| Compound | System | Theory | Remark | Nuclear quadrupole coupling constant C_Q of ⁷¹Ga [MHz] | Electric field gradient asymmetry parameter |
|---|---|---|---|---|---|
| low-density amorphous InGaZnO4 (4.75 g/cm³) | Ga atom (bonded to 4 O; 3.70 Å from the defect) at interstitial H (charge -1; as a hydroxyl; nearest metals Zn at 2.5 Å, Zn at 2.5 Å, Zn at 3.2 Å, Ga at 3.6 Å and In at 3.6 Å) | r2SCAN | such values missed their lab check; a learned potential made the glass; metals trap two of the electrons, and in HSE06 such forms are almost never as stable as charge +1 | -23.6 | 0.20 |